P5S (Imm2) by r²SCAN → crystallographic density Dx 2.10 g/cm³, E_coh per atom 3.33 eV/atom
zirconium dichloride (C2/m), temperature: 600, bands: hse06, doping: 20 by Boltzmann transport with scattering in proportion to the density of states (r2SCAN's bands fitted to HSE06's, with spin-orbit coupling) → n-type Seebeck coefficient S (n = 10²⁰ cm⁻³, T = 600 K, scattering rate ∝ DOS) -322 μV K⁻¹, S (p = 10²⁰ cm⁻³, T = 600 K, τ⁻¹ ∝ DOS) 221 μV K⁻¹
KNa5H5F (Pmmn) by r2SCAN+rVV10 → formation enthalpy -0.7 eV/atom
PbSiTeO6 (P312) by HSE06 → net magnetic moment μ 0.0 μ_B/atom